r2SCAN meta-GGA run on monoclinic Nb2Te (001) (space group #12), thickness t = 9.5 Å finished: specific surface energy = 0.39 J/m²
r2SCAN meta-GGA run on CuZn2AlS4 (space group I-42m), Pb substituting for Al, 1 in 5 finished: unit-cell edge length a = 5.379 Å, lattice constant c = 10.78 Å, ⟨d⟩ from the doped site to its 4 NNs = 2.661 Å, volume change per atom = 2.769 %